Simulation summary

r2SCAN+rVV10 predicts that a (001)-oriented HgAg2GeTeSe3 surface [Cm] (outermost layer half a layer of Ag, subsurface 2 Se and, on the other side, outermost layer half a layer of Ag, subsurface Te) has a mean surface energy of 0.35 J/m² and a mean tensile surface stress averaged over directions of 0.1 N/m.
r2SCAN with HSE06 band edges predicts that substitutional Si on the B site in Bi2BaB4O10 [P21/c] (site 4e at 0.22 0.58 0.33) has a zero phonon line (hole capture at charge 0) of 3.54 eV, a relaxation energy (hole capture at charge 0) of 1.18 eV, a mean phonon energy (hole capture at charge 0) of 54 meV, a lower bound on the Huang Rhys factor (hole capture at charge 0) of 21.8, a classical barrier to nonradiative capture (hole capture at charge 0) of 1.18 eV and an emission peak if radiative (hole capture at charge 0) of 2.36 eV.
HSE06 gives a randomly substituted solid solution of Co2.333Ni0.667V2O8 [Cmce] a calculated band gap of 3.26 eV.
r2SCAN gives a (100)-oriented ordered CuGa0.5Al1.5 surface [P-4m2] (outermost layer CuAl2, subsurface CuGaAl) a work function of 4.59 eV.
r2SCAN+rVV10 gives the (10-10) surface of K5AuP2 [P63/mmc] (ending in half a plane of K over K3AuP2, from the bulk band edges) an ionization potential of 1.83 eV.
r2SCAN gives a (001)-oriented γ-Ti3O5 surface [C2/c] (outermost layer O, subsurface Ti and O) a work function of 3.72 eV.
HSE06 gives O vacancy in Na2BeB2O5 [C2/c] (site 8f at 0.16 0.33 0.66) (remark: further charges may be stable) a transition level above valence band (+2/+1) of 2.76 eV, a transition level below conduction band (+2/+1) of 4.00 eV, a transition level above valence band (+1/0) of 3.43 eV and a transition level below conduction band (+1/0) of 3.33 eV.
r2SCAN gives a (100)-oriented Ag3HfSc4 surface [P4/mmm] (outermost layer HfAg2 (out of HfAg3), subsurface 4 Sc and, on the other side, outermost layer Ag (out of HfAg3), subsurface 4 Sc) a mean surface energy of 1.45 J/m² and a mean tensile surface stress averaged over directions of 1.5 N/m.
r2SCAN with HSE06 band edges gives substitutional Cr on the Ti site in Ti3O3N2 [Cmcm] (site 8f at 0 0.14 0.55) a unpaired electrons (charge +2) of 0.00, a unpaired electrons (charge +1) of 1, a unpaired electrons (charge 0) of 2 and a unpaired electrons (charge -1) of 3.
r2SCAN gives Si on C's site next to interstitial N in 4H-SiC [P63mc] (remark: Si_C–N_i(+3) can rearrange into a lower defect; Si_C–N_i can rearrange into a lower defect) a transition level above valence band (+3/+1) of 0.55 eV.
r2SCAN with HSE06 band edges predicts that Tm on Tb's site in TbHo3S6 [P21/m] (in the growth that favours it most) has a formation energy with Fermi level at valence band top (charge +2) of 0.36 eV and a formation energy with Fermi level at valence band top (charge 0) of 0.28 eV.
r2SCAN with HSE06 band edges predicts that a Ca self-interstitial in distorted perovskite HfCaS3 (in the growth that favours it most) (remark: further charges may be stable) has a formation energy with Fermi level at valence band top (charge +2) of -0.83 eV, a formation energy with Fermi level at valence band top (charge +1) of 1.49 eV and a formation energy with Fermi level at valence band top (charge 0) of 3.82 eV.